formula, symmetry, system, method, remark, ΔE_sub [eV]
InCu4, No. 15, "Mg(In), site fraction 1/6", HSE, doubtful: it includes the strain energy of another functional's geometry, -0.03
AlAuY, No. 62, "Pt(Au), site fraction 1/8", r²SCAN, -, -1.04
NbZr4C4, No. 87, "Ti(Zr), site fraction 1/16", GGA-PBEsol, -, 0.28
VPd3, Pm-3m, "Ni substituting for Pd, 1 in 24", GGA-PBEsol, -, 0.28
GeSe2, No. 122, "Mg(Ge), site fraction 1/16", PET-OMat-S (machine-learned potential), -, -0.09
Sn2Ge3S2Se3, Cm, "Pb substituting for Ge (site 1 of 3), 1 in 9", DFT-LDA, doubtful: it includes the strain energy of another functional's geometry, -0.45
MnLi2Br5, No. 8, "Ge(Mn), site fraction 1/4", GGA-PBEsol, -, 0.89
PtPdSb2, No. 164, "Sn(Sb), site fraction 1/18", GGA-PBEsol, -, -0.28
Al2CuIr, No. 67, "Cd(Al) (12-fold site), site fraction 1/24", MACE-MPA-0 (machine-learned potential), -, 2.18
Ni9CeSi2, No. 141, "Co(Ni) (12-fold site), site fraction 1/18", GGA-PBEsol, -, 0.25
rock-salt SnTe, -, "I(Te), site fraction 1/16", PET-MAD-S 1.6 (machine-learned potential), -, -0.03
Zn3Se2Te, No. 156, "P(Se) (site 1 of 2), site fraction 1/8", rSCAN, doubtful: it includes the strain energy of another functional's geometry, 1.73
Ni2ZrSi2, No. 139, "Ag(Ni), site fraction 1/10", HSE, -, 2.10
HfZr3NbN5, Cm, "O substituting for N (site 5 of 5), 1 in 15", MACE-MPA-0 (machine-learned potential), -, -1.55
In3AlN2As2, Cm, "Sn substituting for In (next to 1 N), 1 in 12", PET-OMAD-S (machine-learned potential), -, 0.05
ordered InP0.625As0.375, No. 8, "Pb(In) (site 5 of 6), site fraction 1/16", r²SCAN, doubtful, 1.48
HfMg14Ca, No. 187, "Sn(Mg) (next to 2 Ca and 10 Mg), site fraction 1/28", r2SCAN+SOC, doubtful: it includes the strain energy of another functional's geometry, -0.90
KNbO3, Pm, "As substituting for Nb, 1 in 8", r²SCAN, doubtful: it includes the strain energy of another functional's geometry, 7.02
Pt2VS6, No. 164, "Fe(V), site fraction 1/4", rVV10, -, 1.78
ordered Sc0.5In0.25Al0.25N, No. 65, "Hf(Sc), site fraction 1/8", r²SCAN, doubtful, 0.68
hexagonal TaB2, -, "Ti(Ta), site fraction 1/8", LAK, doubtful: it includes the strain energy of another functional's geometry, -1.61
NbNa2F6, No. 136, "vanadium-for-niobium substitution, site fraction 1/4", HSE, doubtful: it includes the strain energy of another functional's geometry, -3.53
In3Ga3P4As2, P1, "Si substituting for As (site 1 of 2), 1 in 6", GGA-PBEsol, -, 1.41
ordered La4As2.5P0.5, No. 82, "K(La) (9-fold site), site fraction 1/16", PET-OMat-S (machine-learned potential), -, 1.39